Calculated properties

At the TASK level, a near-interfacial H_i defect in a heterostructure of a-Al2O3 on bixbyite In2O3(001) (7.3 Å into the bixbyite In2O3 from interface 1, bonded to 1 O at charge +1, bonded to 2 In at charge -1) (remark: one site in one model; one charge is only metastable; its depth differs with its charge; the same calculation in HSE06 missed its lab check) shows a +1/0 transition level above the VBM of bixbyite In2O3 of 4.87 eV and a +1/-1 transition level above the VBM of bixbyite In2O3 of 3.26 eV.